Computed values

Task: estimate the r2SCAN+rVV10 result for the (0001) surface of Ni3AuSb8 [R-3] (10.9 Å film).
Answer: γ_surf 1.3 J m⁻²

Q: What does PBEsol give for the (110) surface of MgY2Sc [P4mm] (12.4 Å film)?
A: The γ_surf is 1.1 J m⁻².